Computed values

Task: estimate the HSE06 result for a Cuᵢ (q = 0) center in SrSiV₂O₈ (P3̄) (36-site supercell).
Answer: theoretical largest gap near EF 2.422 eV, theoretical highest occupied to lowest unoccupied eigenvalue gap 0.057 eV, M_tot per cell 1 μ_B and largest local magnetic moment (spin contribution) 0.360 μ_B

Q: What does HSE06 give for a Cu_Zn center in Zn₂Cd₂S₃Se (Fmm2) (25% Cu substitution)?
A: The theoretical largest gap near EF is 1.955 eV and the theoretical highest occupied to lowest unoccupied eigenvalue gap is 0.000 eV.

Q: What does PBEsol give for a Csᵢ (q = 0) center in In₂LaCsBr₆ (R3) (30-site supercell) (remark: doubtful)?
A: The theoretical largest gap near EF is 2.101 eV.

Task: estimate the DD-r2SCANH result for indium vanadate-V.
Answer: theoretical largest gap near EF 3.300 eV and theoretical highest occupied to lowest unoccupied eigenvalue gap 3.300 eV

Q: What does HSE06 give for a Si_B center in Ga₂In₂BAs₅ (I4̄m2) (1 out of 5)?
A: The theoretical largest gap near EF is 0.458 eV and the theoretical highest occupied to lowest unoccupied eigenvalue gap is 0.000 eV.

Q: What does HSE06 give for a neutral In-on-P antisite (site 5 of 5) in In2Al3P5 (Cm) (30-atom cell) (remark: doubtful)?
A: The theoretical largest gap near EF is 0.395 eV.

Q: What does HSEsol give for a Nb_Te center in a sheet of ZrTeS₄ (1 out of 6) (remark: doubtful)?
A: The theoretical largest gap near EF is 1.031 eV and the theoretical highest occupied to lowest unoccupied eigenvalue gap is 1.031 eV.

Q: What does HSE06 give for a Sn_Ag center (site 1 of 2) in Ag₃PSe₄ (Pmn2₁) (16.7% Sn substitution)?
A: The theoretical largest gap near EF is 1.008 eV and the theoretical highest occupied to lowest unoccupied eigenvalue gap is 0.000 eV.

Task: estimate the DSH result for a V_Y (q = 0) center in HfAgYS₄ (Imma) (28-site supercell) (remark: doubtful: the moment doesn't fit the electron count, so bands are partly filled on this k-mesh).
Answer: theoretical largest gap near EF 1.258 eV, theoretical highest occupied to lowest unoccupied eigenvalue gap 0.000 eV, M_tot per cell 1.998 μ_B and largest local magnetic moment (spin contribution) 0.218 μ_B

Task: estimate the DSH result for ordered PbS₀.₇₅Se₀.₂₅ (R3̄m).
Answer: theoretical largest gap near EF 0.663 eV and theoretical highest occupied to lowest unoccupied eigenvalue gap 0.663 eV

Task: estimate the HSE06 result for a V_Na (q = 0) center (site 1 of 2) in sodium hexachloromolybdate(III) (P3̄1c) (40-site supercell) (remark: doubtful).
Answer: theoretical largest gap near EF 1.036 eV

Q: What does PBEsol give for a neutral Al-on-Ga antisite (next to 4 As) in Ga2Al3As3Sb2 (Imm2) (30-atom cell)?
A: The theoretical largest gap near EF is 0.754 eV and the theoretical highest occupied to lowest unoccupied eigenvalue gap is 0.754 eV.